compound; space group; case; functional; remark; result
polar orthorhombic HfO2; Pca21; Si–Mg complex (SiHf–MgHf), most favourable atomic arrangement for each defect charge; DD-r2SCAN; not checked against measurements; "V_rel (q = -3, EF = VBM) 6.9 Å^3; relaxation volume in charge state -3 with the Fermi level at the conduction band minimum 1.5 Å^3"
4H-SiC; -; C–B complex (C_i–B_C), most favourable atomic arrangement for each defect charge; HSE06; not checked against measurements; "V_rel (q = -1, EF = VBM) 15.2 Å^3; relaxation volume in charge state -1 with the Fermi level at the conduction band minimum 14.8 Å^3; dE_f/dε_∥ ((001) biaxial strain, tension positive, charge state -1, EF = E_VBM) -393 meV/%; minimum ∂E_form/∂ε over orientations, uniaxial tension along [100] with lateral relaxation, charge state -1, Fermi level at Ev -191 meV/%; formation energy change per unit tensile strain under [100] uniaxial stress, highest value over orientations, q = -1, EF at the valence band maximum -84 meV/%"
monoclinic Ga2O3; -; interstitial C (C_i), most favourable atomic arrangement for each defect charge; HSE06; not checked against measurements; "V_rel (q = +2, EF = VBM) 11.8 Å^3; relaxation volume in charge state +2 with the Fermi level at the conduction band minimum 26.6 Å^3; dE_f/dε_∥ ((001) biaxial strain, tension positive, charge state +2, EF = E_VBM) 5 meV/%; dE^f/dε under [100] uniaxial tension, charge state +2, EF = EV 71 meV/%"
c-Si; -; As–vacancy pair (E center) (VSi–AsSi), in the lowest-lying minimum on its diffusion path; HSE06; the same calculation in r2SCAN missed its lab check; "V_rel (q = -1, EF = VBM) -13.4 Å^3; relaxation volume in charge state -1 with the Fermi level at the conduction band minimum -10.5 Å^3"